Calculated properties

compound	symmetry	system	theory	remark	result
Fe7Co	C2/m	-	r2SCAN with spin–orbit coupling	-	orbital moment per Co atom for M ∥ [1 0 0.22] 0.071 μ_B; orbital moment per Co atom for M ∥ [0.14 0 1] 0.070 μ_B
ZB gallium arsenide	-	Zn-Si pair (Zn_{Ga}–Si_{As})	HSE06	-	E_b for (Si_{As}–Zn_{Ga})^{×} from Si_{As}′ + Zn_{Ga}′ + 2 h⁺ (positive if bound) 0.13 eV; E_b for (Si_{As}–Zn_{Ga})′ from Si_{As}′ + Zn_{Ga}′ + h⁺ (positive if bound) -0.02 eV; E_b for (Si_{As}–Zn_{Ga})′′ from Si_{As}′ + Zn_{Ga}′ (positive if bound) -0.60 eV
Ni5SnTe2	I4/mmm	-	r2SCAN with spin–orbit coupling	-	magnetocrystalline anisotropy constant -0.036 MJ/m³; magnetocrystalline anisotropy energy -0.0076 meV per magnetic atom
P42/nmc HfO2(101) on R-3 Ba2BiSbO6(0001)	-	-	r2SCAN+rVV10 with HSE06 band edges	this method missed its lab check	CBO (HfO2 relative to Ba2BiSbO6) 0.34 eV